Computed values

RPBE + transition-state theory with a kT/h prefactor predicts that Si DB with Si_2O backbonding near the SiO2/Si(001) interface (1.2 Å into the Si from interface 1, total charge 0, reaction: Si• + H2O → Si-OH + H) (remark: one path at one site in one model; the released atom ends up bonded, not free; an end point may not be fully relaxed; more than one step, with one saddle converged; not checked against measurements) has a log10 of the zero-point-corrected reverse rate per second (at 125 °C) of -0.8 and a log10 of the zero-point-corrected reverse rate per second (at 400 °C) of 5.1.